Computed values

Within harmonic transition-state theory on RPBE//rev-vdW-DF2, the reaction CH3CH(CH3)NH2* → CH3CH(CH3)NH* + H* on Al-terminated NiAl(100) is found to have a log10 of the forward rate constant in s⁻¹ (200 °C) of 5.6, a log10 of the forward rate constant in s⁻¹ (300 °C) of 6.9, a log10 of the forward rate constant in s⁻¹ (400 °C) of 7.9, a log10 of the backward rate constant in s⁻¹ (300 °C, per site at unit coverages) of -1.2 and a log10 of the reaction probability per collision from the gas (300 °C) of -3.5.
the reaction Ru(C2H5)Cp(CO)2* + O* → Ru(C2H4)Cp(CO)2* + OH* on Ru(0001) precovered with 7.5 O per nm² (1.59 nm² cell) was studied in harmonic transition-state theory on optB88-vdW//rev-vdW-DF2 (remark: the same calculation in rev-vdW-DF2 missed its lab check on clean surfaces' barriers; an adsorbed state may be short-lived; may be too fast, as any rise to the separated fragments isn't counted), where its log10 of the forward rate constant in s⁻¹ (200 °C, per site at unit coverages) equals -4.9, its log10 of the forward rate constant in s⁻¹ (300 °C, per site at unit coverages) equals -1.7 and its log10 of the forward rate constant in s⁻¹ (400 °C, per site at unit coverages) equals 0.6.
Within harmonic transition-state theory on optB88-vdW//rev-vdW-DF2, H2_ads → 2 H_ads on Rh(211) (preadsorbed Cp, 2.2 nm⁻²) (1.78 nm² cell) (remark: the same calculation in rev-vdW-DF2 missed its lab check on clean surfaces' barriers; the layer rearranges into a higher form than its reference, and a lower one may exist; it may split as it lands) is found to have a log10 of the forward rate constant in s⁻¹ (200 °C) of 10.2, a log10 of the forward rate constant in s⁻¹ (300 °C) of 10.8 and a log10 of the forward rate constant in s⁻¹ (400 °C) of 11.3.
Within harmonic transition-state theory on rev-vdW-DF2, the reaction cyclo[C(CH2CH2)CHCHCHCH]* → cyclo[C(CHCH2)CHCHCHCH]* + H* on Al/Ru-terminated RuAl(110) (remark: this method missed its lab check on barriers) is found to have a log10 of the forward rate constant in s⁻¹ (200 °C) of 11.5, a log10 of the forward rate constant in s⁻¹ (300 °C) of 11.8, a log10 of the forward rate constant in s⁻¹ (400 °C) of 11.9 and a log10 of the backward rate constant in s⁻¹ (300 °C, per site at unit coverages) of 4.9.